{"formula": "wurtzite AlAs", "sg": "P63mc", "xc": "WC", "calculated largest E_g near the Fermi energy [eV]": 1.633, "calculated gap between the highest occupied and lowest unoccupied levels [eV]": 1.633, "experiment": "AlAs (F-43m): band gap = 2.2 eV (298 K)"}
{"formula": "Bi3SbTe6", "case": "neutral Sb-on-Te antisite (site 1 of 6) in a sheet, 20-atom cell", "xc": "PBEsol", "remark": "doubtful", "calculated largest E_g near the Fermi energy [eV]": 0.646}
{"formula": "NbSeSBr2", "sg": "C2/m", "case": "point defect Sb_S, substitution level 1/6", "xc": "PBE", "calculated largest E_g near the Fermi energy [eV]": 0.383, "calculated gap between the highest occupied and lowest unoccupied levels [eV]": 0.156}
{"formula": "beta-Si3N4", "case": "neutral point defect N_Si, cell size N_atoms = 28", "xc": "HSE06", "remark": "doubtful", "calculated largest E_g near the Fermi energy [eV]": 1.098, "net spin magnetization integrated over the cell [Bohr magnetons]": 0.000, "max. atomic spin moment m_s [Bohr magnetons]": 0.000, "experiment": "undoped Si3N4 (amorphous): band gap = 5.0 eV (stoichiometric)"}